First-principles data

Task: estimate the DFT-HSE06 result for SnSrBaTe3 in C2, No. 5.
Answer: excess enthalpy over a mechanical mixture of C2/c Ba2SnTe3 and C2/c Sr2SnTe3 10.34 meV/atom